Cs3NaOs2O8 (P-3m1) by r2SCAN => m* of holes parallel to the (001) plane 16 m_0, hole effective mass along c 21 m_0
C<sub>7</sub>H<sub>13</sub>Cl<sub>3</sub>HgN<sub>2</sub> (Cc, #9) by r2SCAN+rVV10 => m* of holes at 2° from the c-axis 3.0 m_0, b-axis hole effective mass 13 m_0, m<sub>h</sub>* (2° from a*) 32 m_0